First-principles data

PET-OMat-S (machine-learned potential) predicts that tetragonal Ta₂IrCo₂ [P4/mbm] has an elastic constant C44 of 124.5 GPa, a ν_H of 0.318, a speed of sound (longitudinal, polycrystalline) of 4.956 km/s, a polycrystalline transverse sound velocity of 2.559 km/s and a Debye characteristic temperature from elastic data of 352.9 K. PET-OMat-S (machine-learned potential) predicts that rhombohedral Hf₂ZrNbN₃ [R3m] (remark: doubtful: the cell is unstable against strain in DFT) has an elastic constant C44 of 63.10 GPa, a ν_H of 0.314, a speed of sound (longitudinal, polycrystalline) of 5.534 km/s, a polycrystalline transverse sound velocity of 2.883 km/s and a Debye characteristic temperature from elastic data of 405.8 K. r²SCAN predicts that CaF2 [P42/mnm] has an elastic constant C44 of 25.57 GPa and a ν_H of 0.353. As measured, CaF2 (cubic, Fm-3m) has a Poisson's ratio of 0.29 (polycrystal, 293 K). GGA-PBEsol gives cubic ScPtPdIn [F4̄3m] an elastic constant C44 of 73.99 GPa and a ν_H of 0.384. MACE-MPA-0 (machine-learned potential) predicts that tetragonal FeRh₂Co [I4̄m2] has an elastic constant C44 of 129.4 GPa, a ν_H of 0.295, a speed of sound (longitudinal, polycrystalline) of 5.805 km/s, a polycrystalline transverse sound velocity of 3.132 km/s and a Debye characteristic temperature from elastic data of 441.6 K. PET-OMat-S (machine-learned potential) gives tetragonal Fe₂RhAu [I4/mmm] an elastic constant C44 of 93.71 GPa, a ν_H of 0.279, a speed of sound (longitudinal, polycrystalline) of 4.550 km/s, a polycrystalline transverse sound velocity of 2.519 km/s and a Debye characteristic temperature from elastic data of 346.0 K. GGA-PBEsol predicts that cubic Ta₂Co₆B [Fm3̄m] has an elastic constant C44 of 129.6 GPa, a highest spin moment of any atom of 0.165 μB, a ν_H of 0.308, a speed of sound (longitudinal, polycrystalline) of 5.985 km/s, a polycrystalline transverse sound velocity of 3.153 km/s and a Debye characteristic temperature from elastic data of 472.9 K. PET-MAD-S 1.6 (machine-learned potential) predicts that Hf5RuRh4 [P4/mmm] has an elastic constant C44 of 41.24 GPa, a ν_H of 0.401, a speed of sound (longitudinal, polycrystalline) of 3.853 km/s, a polycrystalline transverse sound velocity of 1.567 km/s and a Debye characteristic temperature from elastic data of 204.2 K. PET-MAD-S 1.6 (machine-learned potential) predicts that tetragonal Sr₂Ag₃GaAl₄ [P4̄m2] has an elastic constant C44 of 34.20 GPa and a ν_H of 0.301. MACE-MPA-0 (machine-learned potential) gives TiNi6Ge6 [P6/mmm] an elastic constant C44 of 68.72 GPa, a ν_H of 0.297, a speed of sound (longitudinal, polycrystalline) of 5.708 km/s, a polycrystalline transverse sound velocity of 3.068 km/s and a Debye characteristic temperature from elastic data of 429.1 K. MACE-MPA-0 (machine-learned potential) predicts that La3MnGa3Ge2 [P-62m] (remark: not the ground state) has an elastic constant C44 of 48.66 GPa, a ν_H of 0.320, a speed of sound (longitudinal, polycrystalline) of 3.458 km/s, a polycrystalline transverse sound velocity of 1.781 km/s and a Debye characteristic temperature from elastic data of 209.4 K. PET-MAD-S 1.6 (machine-learned potential) predicts that tetragonal Ta₈Sn [I4/mmm] has an elastic constant C44 of 59.17 GPa and a ν_H of 0.398.